DFT results

We ran GGA-PBEsol on the [001]-oriented step edge on the (110) face of copper (Cu) in #225 (9-fold coordinated Cu atom (neighbors within 3.03 Å) on the stepped (320) surface with 6.3 Å wide terraces and unreconstructed single-layer steps) and found that its outward relaxation perpendicular to the vicinal surface relative to the bulk-terminated position is -0.01 Å, its average change from bulk in the lengths of bonds to neighboring atoms is -0.8 % and its occupied d-band center relative to the Fermi level is -2.59 eV. We ran GGA-PBEsol on the [11̄0]-oriented step edge on the (110) face of molybdenum (Mo) in #229 (9-fold coordinated Mo atom (neighbors within 3.25 Å) on the stepped (9 9 2̄) surface with 14.1 Å wide terraces and unreconstructed single-layer steps) and found that its outward relaxation perpendicular to the vicinal surface relative to the bulk-terminated position is -0.16 Å, its average change from bulk in the lengths of bonds to neighboring atoms is -2.5 % and its occupied d-band center relative to the Fermi level is -2.42 eV. We ran GGA-PBEsol on the [001]-oriented step edge on the (110) face of ruthenium monoaluminide (RuAl) in #221 (single-height unreconstructed steps separated by 10.5 Å terraces on (320), edge termination ranked second in stability by PBEsol at the centre of the chemical potential window, lowest coordination number 8 on Ru, 0.5 Al atoms missing per period with respect to bulk and terraces, evaluated at the Ru site having 10 neighbours out to 3.09 Å) and found that its outward relaxation perpendicular to the vicinal surface relative to the bulk-terminated position is -0.02 Å, its average change from bulk in the lengths of bonds to neighboring atoms is 0.2 % and its occupied d-band center relative to the Fermi level is -1.79 eV. When the [010]-oriented step edge on the (100) face of titanium(III) nitride (TiN) in #225 (5-fold coordinated Ti atom (neighbors within 2.53 Å) on the stepped (201) surface with 4.2 Å wide terraces and unreconstructed single-layer steps) is calculated with GGA-PBEsol, the outward relaxation perpendicular to the vicinal surface relative to the bulk-terminated position is -0.12 Å, the average change from bulk in the lengths of bonds to neighboring atoms is -1.8 % and the occupied d-band center relative to the Fermi level is -3.48 eV. We ran GGA-PBEsol on the step along [011] on the Al-ended (100) surface of NiAl in Pm-3m (unreconstructed, one layer high, from the vicinal (2 -1 1) surface with terraces 4.0 Å wide, third lowest-energy edge termination in PBEsol at midway chemical potentials, whose least coordinated atom is Al with 4 neighbours, with 1 more Al atom per period than the crystal and its terraces would have, for the Ni atom with 13 neighbours within 2.98 Å) and found that its outward relaxation perpendicular to the vicinal surface relative to the bulk-terminated position is 0.01 Å, its average change from bulk in the lengths of bonds to neighboring atoms is -0.3 % and its occupied d-band center relative to the Fermi level is -2.39 eV. We ran GGA-PBEsol on the A-type step on the (111) surface of cobalt disilicide (CoSi₂) (fluorite structure, unreconstructed, terrace ending in a whole Si-Co-Si layer, one layer high, from the vicinal (113) surface with terraces 5.4 Å wide, second lowest-energy edge termination in PBEsol at midway chemical potentials, whose least coordinated atom is Si with 5 neighbours, stoichiometric, for the Si atom with 5 neighbours within 2.76 Å) and found that its outward relaxation perpendicular to the vicinal surface relative to the bulk-terminated position is -0.11 Å and its average change from bulk in the lengths of bonds to neighboring atoms is -2.4 %. When the A-type step on the (111) surface of scandium trialuminide (Al₃Sc) (L12 structure, unreconstructed, one layer high, from the vicinal (223) surface with terraces 11.6 Å wide, lowest-energy edge termination in PBEsol at midway chemical potentials, whose least coordinated atom is Sc with 7 neighbours, with 0.33 more Sc atoms per period than the crystal and its terraces would have, for the Sc atom with 7 neighbours within 3.46 Å) is calculated with GGA-PBEsol, the outward relaxation perpendicular to the vicinal surface relative to the bulk-terminated position is -0.03 Å, the average change from bulk in the lengths of bonds to neighboring atoms is -0.4 % and the occupied d-band center relative to the Fermi level is -1.24 eV. We ran GGA-PBEsol on the [001]-oriented step edge on the (110) face of moly disilicide (MoSi₂) (C11b structure, unreconstructed, one layer high, from the vicinal (320) surface with terraces 11.3 Å wide, mean over the Mo atoms with 8 neighbours within 3.13 Å) and found that its outward relaxation perpendicular to the vicinal surface relative to the bulk-terminated position is -0.09 Å, its average change from bulk in the lengths of bonds to neighboring atoms is -1.0 % and its occupied d-band center relative to the Fermi level is -2.37 eV. We ran GGA-PBEsol on the open [112̄] step on the (111) surface of iridium (Ir) in #225 (11-fold coordinated Ir atom (neighbors within 3.25 Å) on the stepped (243) surface with 8.1 Å wide terraces and unreconstructed single-layer steps) and found that its outward relaxation perpendicular to the vicinal surface relative to the bulk-terminated position is 0.06 Å, its average change from bulk in the lengths of bonds to neighboring atoms is -0.1 % and its occupied d-band center relative to the Fermi level is -3.59 eV.